Simulation summary

compound, space group, case, method, remark, result
tantalum disilicide, #180, "antisite mixing between the sublattices, degree of long-range order η = 0.76, 1 for perfect order, 0 for a random alloy, no lattice vibrations, isotropic average", r2SCAN + Kubo-Greenwood on PBEsol geometries, not checked against measurements, residual resistivity ρ0 187 micro-ohm cm
gas-phase dissociative ionization e⁻ + TaCl4(OMe) → TaCl4⁺ + OCH3 + 2 e⁻, -, -, r2SCAN-D4//ωB97X-D3(BJ), not checked against measurements, thermodynamic threshold (T = 0 K) 11.04 eV
amorphous InGaZnO4 (cooled at 3 K/ps), -, "Ga atom (neighbours O at 1.81, 1.83 and 1.89 Å; H at 1.65 Å; nearest metal Zn at 3.04 Å; 1.65 Å from the defect) at an O vacancy holding one H (charge +1; as H on metal; the missing O was bonded to 2 In and 1 Ga; nearest metals Ga at 1.9 Å, In at 2.0 Å, In at 2.4 Å, Ga at 3.3 Å and Zn at 3.4 Å)", LAK ΔSCF on r2SCAN geometries, "not checked against measurements; a learned potential made the glass; without the cell's charged background, about 0.2 eV higher per unit of positive charge", Ga 2p core-level binding energy shift relative to the Ga average in the defect-free film 0.26 eV
dissociative electron capture by gaseous LaCl2I to give LaCl2 + I⁻, -, -, CCSD(T)//ωB97X-D3(BJ), not checked against measurements, thermodynamic threshold (T = 0 K) 0.87 eV
dissociative ionization of gaseous Ge(SH) to Ge + SH⁺ + 2 e⁻ by electron impact, -, -, PBE0-D3(BJ)//ωB97X-D3(BJ), not checked against measurements; an atom's spin-orbit lowering may be too small, thermodynamic threshold (T = 0 K) 13.74 eV
clean NiSi(010) surface (indexed in Pnma with b as the shortest axis), -, "C atom (bonded to 3 H and N; one of 2 alike) of intact adsorbed SiMe3(NMe2), coverage = 0.89/nm2", r2SCAN ΔSCF on r2SCAN+rVV10 geometries, "its lab check passed, but had no case like this; the thin slab distorts; the surface is metastable, as it has a lower form", C 1s XPS peak position on a Fermi-referenced binding-energy scale calibrated with one measured line 285.95 eV
surface reaction Al(CH3CH(CH2)CH3)(Cp)(ads) → Al(Cp)(ads) + CH3CH(CH2)CH3(ads) on CoAl(110) with Al/Co termination, -, -, optB88-vdW//rev-vdW-DF2, the same calculation in rev-vdW-DF2 missed its lab check; the program warned about an electronic state; a much lower path may exist, activation energy (Ea) relative to the adsorbed reactant state 1.37 eV
the gas-phase dissociation SnHMe⁺ (rearranged) → SnH⁺ + CH3, -, -, ωB97M-V//ωB97X-D3(BJ), not checked against measurements, energy of dissociation at 0 K 2.45 eV
zinc blende GaN with Mg on 12.5% of the cation sites and Si on 12.5% of the cation sites, -, "stress-free, one quasi-random Ga36Mg6Si6N48 cell", DFT (LDA), not checked against measurements, energy relative to the wurtzite phase -19.8 meV per formula unit
Al segregant at the coincidence interface between Ir(111) and β-Si3N4(0001), -, "most stable interstitial site, one solute atom per 1.60 nm², matched at 25:3 surface cells, rotated by 30°, Si3N4 strained by 3.2% and 3.2%", DFT (r2SCAN), "not checked against measurements; an idealized interface, with no sites tried inside the Si3N4", "ΔE_seg (bulk Ir substitutional reference, negative = exothermic segregation) -0.66 eV"
5-layer stack of WSe2 in AbA BcB CaC AbA BaB stacking, -, "stacking notation starts at the bottom, capitals mark anions", r2SCAN+rVV10, not checked against measurements, "ΔV (electrostatic potential averaged over atomic sites, layer 5 − layer 4, counted from the bottom) -8.1 mV; upward e⁻ transfer (layer 4 → layer 5) 0.08 ×10¹² cm⁻²"
polar orthorhombic (Pca21) ZrO2, -, (101) film at -3% biaxial strain, DFT (LDA), not checked against measurements, "mean static relative permittivity at constant strain 23.3; static relative permittivity εr along the film normal at constant strain 24.6; average high-frequency dielectric constant ε∞ 5.52; clamped static relative permittivity along a (long axis) 20.5; constant-strain static dielectric constant, b-axis component 23.4; ε33^S (static, polar axis c) 25.9"
hydrogenated amorphous silicon-carbon alloy (a-SiC:H) with 42 at.% H (model composition Si40C44H60), -, "one NH3 molecule, at one supercell's bottleneck, with a closest H–H contact of 1.65 Å and its centre 1.63 Å from the nearest atom of the empty host", transition-state theory on r2SCAN+rVV10, not checked against measurements; the glass is a bond-switching model; a lower path may be missing; uncertain by an order of magnitude or more; a real film may be far more permeable, log10 P at 25 °C for that cell (dilute-gas permeability P in mol/(m·s·Pa)) -30.6; log10 P at 200 °C for that cell (dilute-gas permeability P in mol/(m·s·Pa)) -25.0; log10 P at 400 °C for that cell (dilute-gas permeability P in mol/(m·s·Pa)) -22.1
HfZrO4, Pc, "Ge on Hf's site, polar orthorhombic phase, Hf and Zr in alternate (001) planes, charge -2, atom: O with 1 Ge at 1.96 Å, 1 Hf at 2.08 Å and 1 Zr at 2.11 Å, 2.0 Å from the defect", PBEsol ΔSCF on r2SCAN geometries, such values missed their lab check, O 1s core-level shift relative to the same site in the perfect crystal -0.43 eV; O 1s core-level binding energy shift relative to the average over O sites in the perfect crystal -0.66 eV
the reaction CH* → C* + H* on Si-terminated TiSi(210) (axes b < c < a), -, -, rev-vdW-DF2, this method missed its lab check, activation energy (Ea) relative to the adsorbed reactant state 1.45 eV
B1 zirconium mononitride, -, Si substitutional on Zr, DFT-PBEsol, not checked against measurements, "relaxation volume ΔV_rel -5.9 Å3; slope of the defect formation energy versus biaxial strain in the (001) plane (tensile positive) 160 meV/%; dE_f/dε (uniaxial stress ∥ [100], tensile ε > 0) 67 meV/%"
wurtzite gallium(III) nitride, #186, "interstitial Ir atom, q = +1", DFT (r2SCAN), -, atoms-in-molecules (AIM) charge of one nitrogen atom 1.8 Å from the defect's center -1.16 e; average partial charge from Bader analysis of 2 nitrogen atoms 2.2 Å away from the defect center -1.55 e; average partial charge from Bader analysis of 2 gallium atoms 2.3 Å away from the defect center 1.43 e; atoms-in-molecules (AIM) charge of one gallium atom 2.6 Å from the defect's center 1.62 e; atoms-in-molecules (AIM) charge of one gallium atom 2.7 Å from the defect's center 1.61 e; average partial charge from Bader analysis of 2 gallium atoms 2.8 Å away from the defect center 1.62 e
gas-phase dissociative attachment (e + GaCl2(NC4H8) → NC4H8⁻ + GaCl2), -, ligand: pyrrolidino, ωB97M-V//ωB97X-D3(BJ), not checked against measurements, thermodynamic threshold (T = 0 K) 2.58 eV
4H-SiC, P63mc, "Er on C's site, 4H polytype, quasi-cubic (k) C site, charge +3, Er relaxed off the site, like an interstitial beside a vacancy, no free-carrier scattering, averaged over directions", PBEsol (partly with r2SCAN force constants) + T-matrix and Boltzmann transport, "the same calculation in r2SCAN missed its lab check on dopants that give free carriers; the defect's scattering is probably a little low; from a small supercell, whose images affect the defect strongly; sensitive to a small gap between the defect's levels", "κph (T = 300 K, n_def = 1 × 10¹⁷ cm⁻³) 418 W m⁻¹ K⁻¹; lattice thermal conductivity κL (300 K, 1e18 defects/cm³) 374 W m⁻¹ K⁻¹; lattice thermal conductivity at room temperature for a defect concentration of 1 × 10¹⁹ cm⁻³ 235 W m⁻¹ K⁻¹; lattice thermal conductivity κL (300 K, 1e20 defects/cm³) 84.3 W m⁻¹ K⁻¹"
fluorine substituting for oxygen in amorphous gallium zinc oxide with Ga:Zn = 1:5, -, "on a host O site, original nearest neighbours Zn (1.88 Å), Zn (1.90 Å) and Ga (1.98 Å)", DD-PBE0, a learned potential made the glass; not checked against measurements; one site in one model, "O vacancy filling energy relative to ½F2 (q = 0 empty, q = +1 filled, EF at the CBM, negative if exothermic) -3.67 eV; O vacancy filling energy relative to ½F2 (q = +2 empty, q = +1 filled, EF at the CBM, negative if exothermic) -5.23 eV"
bare (0001) face of ruthenium, -, "reaction [C6H5N]H* + Ta(NMe2)5 → [C6H5N]Ta(NMe2)4* + HNMe2 (Ta(NMe2)5 = pentakis(dimethylamido)tantalum) at a full inhibitor layer of aniline (bound by aniline → C6H6N* + ½ H2; 1.9 per nm²), less one molecule per cell,, 1.57 nm² supercell, gas pressure 10 Pa", transition-state theory on rev-vdW-DF2//r2SCAN+rVV10, not checked against measurements; with estimated vibrations, "log k (base 10, k in s⁻¹) for the surface reaction from the adsorbed state at 250 °C -0.7"
gas-phase dissociation GaMe2(NSi2H6)⁻ → GaMe2⁻ + NSi2H6, -, -, ωB97M-V//ωB97X-D3(BJ), not checked against measurements, energy of dissociation at 0 K 3.63 eV
tantalum mononitride, #187, "WC-type, uniaxial compression along [0001], other stress components relaxed", RPBE, -, true compressive stress at 12% compression 121.1 GPa; true compressive stress at 14% compression 148.6 GPa; true compressive stress at 16% compression 178.3 GPa; true compressive stress at 18% compression 210.3 GPa; true compressive stress at 20% compression 245.7 GPa
interstitial Ru in amorphous ZrO2, -, Fermi energy at midgap, DD-PBE0 on r2SCAN geometries, not checked against measurements; a learned potential made the glass, thermodynamically stable charge state 2 e
amorphous oxide of In and Zn in the atomic ratio 1:2, -, "O atom (bonded to 1 In and 3 Zn; 3.56 Å from the defect) at interstitial H (charge +1; as a hydroxyl; nearest metals Zn at 2.4 Å, Zn at 2.6 Å, Zn at 2.6 Å, In at 2.7 Å and Zn at 2.8 Å)", DFT (r2SCAN), "not checked against measurements; a learned potential made the glass; without the cell's charged background, about 0.2 eV higher per unit of positive charge; with the core hole its sign may differ", "initial-state O 1s core-level binding energy shift relative to the O average in the defect-free film 0.12 eV; O 1s BE shift (initial state only, same atom, defective minus pristine) 0.27 eV"
wurtzite AlN co-doped with Li (8.33% of cation sites) and Si (16.7% of cation sites), -, "stress-free, Al36Si8Li4N48 SQS supercell, one configuration, monodomain", DFT (r2SCAN), not checked against measurements, stiffness coefficient C11 380 GPa; stiffness coefficient C12 124 GPa; stiffness coefficient C13 95 GPa; stiffness coefficient C33 368 GPa; stiffness coefficient C44 117 GPa
cleavage of the Ga–Sb bond by H3PO4 in water for the Ga(OH)2(H2O)-SbH2 cluster model of GaSb, -, "explicit solvation by 3 further H2O, 1 mol dm⁻³ etchant, mechanism in which the metal first coordinates the new ligand", ωB97M-V/C-PCM//B3LYP-D4, "this method missed its lab check; the metal has fewer neighbors than in many solids, so may react far more easily than its film; the metal may hold too few waters; ωB97M-V's barriers on metals are below measured ones", Gibbs free energy of activation ΔG‡ at 25 °C for the greatest climb from the reactants or any previously reached minimum 100.0 kJ mol⁻¹; log10 of the pseudo-first-order Eyring rate constant per bond in s⁻¹ at 25 °C and 1 mol/L etchant -4.7
polar orthorhombic (Pca21) Hf0.5Zr0.5O2 with Y on 6.25% of the cation sites and compensating vacancies on 1.56% of the O sites, -, "(111) film at +2% biaxial strain, one quasi-random Hf15Zr15Y2O63 cell, single domain, axis 1 the long one and 3 along the polarization as counted from fluorite", DFT (LDA), not checked against measurements, stiffness coefficient C44 78 GPa; stiffness coefficient C55 65 GPa; stiffness coefficient C66 102 GPa
amorphous Al2O3 with 7.2×10¹⁴ OH/cm², -, "reaction O-H* + Ru(cymene)(chd) → O-Ru(chd)(cymene·H)* (Ru(cymene)(chd) = (1,3-cyclohexadiene)(p-cymene)ruthenium), 1.11 nm² supercell, gas pressure 10 Pa", transition-state theory on optB88-vdW//r2SCAN+rVV10, "r2SCAN+rVV10 missed its lab check on sticking probabilities; a lower path may exist; an approximate top, which may be no true saddle; crowded by its periodic images; includes a surface proton's move; one patch of a glass that a learned potential made; the slab has a lower form", "log k (base 10, k in s⁻¹) for the surface reaction from the adsorbed state at 250 °C -5.9"
gaseous Ru(CO)2(PH3)⁺, -, cation of: dicarbonyl(phosphine)ruthenium, ωB97M-V//ωB97X-D3(BJ), -, ground-state multiplicity 2
gas-phase dissociative ionization e⁻ + SnMe(OH) → Sn(OH) + CH3⁺ + 2 e⁻, -, -, CCSD(T)//ωB97X-D3(BJ), not checked against measurements, thermodynamic threshold (T = 0 K) 12.28 eV
"Zn-site-doped InGaZnO4 (R3m, Be/(Be + Zn) = 6.25 at.%, N_Be = 7.7×10²⁰ cm⁻³)", -, "non-SOC calculation, crystal with distinct Ga and Zn layers, ordered array of charge-neutral dopants, undoped lattice constants from r2SCAN", LAK on r2SCAN geometries, not checked against measurements, "VBM shift upon doping, with host-core alignment -0.033 eV; band-unfolding weight of the VBM state 88 %; Be share of the VB edge 0.1 %; CBM shift upon doping, with host-core alignment 0.005 eV; spectral weight PKm(k) of the conduction band edge state 100 %; percentage contribution of beryllium to the conduction band minimum (CBM) 0.3 %"